{"formula": "polar orthorhombic (Pca21) ZrO2 with Lu on 6.25% of the cation sites and Nb on 6.25% of the cation sites", "case": "stress-free, one quasi-random Zr28Lu2Nb2O64 cell", "xc": "GGA-PBEsol", "remark": "not checked against measurements", "one third of the trace of the optical dielectric tensor": 5.57}
{"formula": "polar Pca2₁ phase of Hf0.5Zr0.5O2 with 12.5 cat.% La and compensating vacancies on 3.12% of O sites", "case": "zero stress, one Hf14Zr14La4O62 special quasirandom structure (SQS)", "xc": "r²SCAN+rVV10", "remark": "not checked against measurements", "one third of the trace of the optical dielectric tensor": 4.80}
{"formula": "C-doped t-Hf0.5Zr0.5O2 (P42/nmc, 3.12% C on cation sites)", "case": "zero stress, one Zr16Hf15CO64 special quasirandom structure (SQS)", "xc": "HSE06 hybrid DFT", "remark": "not checked against measurements; the tetragonal cell is distorted, and is tetragonal only on average", "one third of the trace of the optical dielectric tensor": 4.48}
{"formula": "P42/nmc-phase ZrO2 whose cation sites are 6.25% Al and whose O sites are 1.56% vacant, the vacancies compensating the dopant", "case": "polar-phase (111) in-plane lattice, ε∥ = -3%, this phase in its lowest-energy epitaxial orientation, single quasirandom Zr30Al2O63 supercell", "xc": "r2SCAN meta-GGA", "remark": "not checked against measurements; the tetragonal cell is distorted, and is tetragonal only on average", "one third of the trace of the optical dielectric tensor": 4.87}
{"formula": "polar orthorhombic (Pca21) HfO2 with Zr on 75% of the cation sites, with the dopants filling adjacent cation planes in turn, normal to the polar phase's b axis", "case": "stress-free, Zr24Hf8O64 cell", "xc": "r²SCAN+rVV10", "remark": "not checked against measurements", "one third of the trace of the optical dielectric tensor": 4.98}
{"formula": "C-doped t-ZrO2 (P42/nmc, 3.12% C on cation sites)", "case": "zero stress, one Zr31CO64 special quasirandom structure (SQS)", "xc": "r2SCAN meta-GGA", "remark": "not checked against measurements; the tetragonal cell is distorted, and is tetragonal only on average; the cell is held, and may deform if free", "one third of the trace of the optical dielectric tensor": 5.00}
{"formula": "P42/nmc-phase ZrO2 whose cation sites are 6.25% Ga and whose O sites are 1.56% vacant, the vacancies compensating the dopant", "case": "polar-phase (111) in-plane lattice, ε∥ = -2%, this phase in its lowest-energy epitaxial orientation, single quasirandom Zr30Ga2O63 supercell", "xc": "r²SCAN+rVV10", "remark": "not checked against measurements", "one third of the trace of the optical dielectric tensor": 4.99}
{"formula": "Pca2₁ ZrO2:N (6.25% anion-site substitution, 3.12% of O sites vacant for charge compensation)", "case": "Zr32O58N4 supercell, cell shape and volume relaxed to zero stress", "xc": "GGA-PBEsol", "remark": "not checked against measurements; the polar phase is strongly distorted; a more distorted form of the stress-free polar phase is lower", "one third of the trace of the optical dielectric tensor": 5.73}
{"formula": "ZrO2:(La,Nb) in the polar Pca2₁ phase, on 6.25% and 6.25% of cation sites respectively", "case": "zero stress, one Zr28La2Nb2O64 special quasirandom structure (SQS)", "xc": "r2SCAN meta-GGA", "remark": "not checked against measurements", "one third of the trace of the optical dielectric tensor": 5.09}
{"formula": "aluminum and tungsten co-doped ZrO2, monoclinic P21/c polymorph, 6.25% and 3.12% of cation sites respectively", "case": "zero stress, one Zr29Al2WO64 special quasirandom structure (SQS)", "xc": "r2SCAN meta-GGA", "remark": "not checked against measurements", "one third of the trace of the optical dielectric tensor": 4.82}
{"formula": "ZrO2:(Sc,Nb) in the polar Pca2₁ phase, on 6.25% and 6.25% of cation sites respectively", "case": "zero stress, one Zr28Sc2Nb2O64 special quasirandom structure (SQS)", "xc": "GGA-PBEsol", "remark": "not checked against measurements", "one third of the trace of the optical dielectric tensor": 5.61}
{"formula": "polar Pca2₁ phase of HfO2 with 6.25 cat.% Ta and N on 3.12% of anion sites", "case": "zero stress, one Hf30Ta2O62N2 special quasirandom structure (SQS)", "xc": "r²SCAN+rVV10", "remark": "not checked against measurements", "one third of the trace of the optical dielectric tensor": 4.90}
{"formula": "P42/nmc-phase HfO2 whose cation sites are 6.25% Al and whose O sites are 1.56% vacant, the vacancies compensating the dopant", "case": "polar-phase (111) in-plane lattice, ε∥ = -2%, this phase in its lowest-energy epitaxial orientation, single quasirandom Hf30Al2O63 supercell", "xc": "r2SCAN meta-GGA", "remark": "not checked against measurements; the tetragonal cell is distorted, and is tetragonal only on average", "one third of the trace of the optical dielectric tensor": 4.59}
{"formula": "Hf0.5Zr0.5O2, tetragonal, S.G. P42/nmc", "case": "polar-phase (101) in-plane lattice, ε∥ = -3%, this phase in its lowest-energy epitaxial orientation, single quasirandom Hf16Zr16O64 supercell", "xc": "r2SCAN meta-GGA", "remark": "not checked against measurements; the atoms moved further after the cell was relaxed, which leaves some stress", "one third of the trace of the optical dielectric tensor": 4.85}
{"formula": "ZrO2:(Al,V) in the polar Pca2₁ phase, on 9.38% and 9.38% of cation sites respectively", "case": "zero stress, one Zr26Al3V3O64 special quasirandom structure (SQS)", "xc": "r²SCAN+rVV10", "remark": "not checked against measurements; the polar phase is strongly distorted", "one third of the trace of the optical dielectric tensor": 5.18}
{"formula": "P42/nmc-phase HfO2 whose cation sites are 6.25% Sc and whose O sites are 1.56% vacant, the vacancies compensating the dopant", "case": "polar-phase (111) in-plane lattice, ε∥ = +1%, this phase in its lowest-energy epitaxial orientation, single quasirandom Hf30Sc2O63 supercell", "xc": "DFT-LDA", "remark": "not checked against measurements; the tetragonal cell is distorted, and is tetragonal only on average", "one third of the trace of the optical dielectric tensor": 5.12}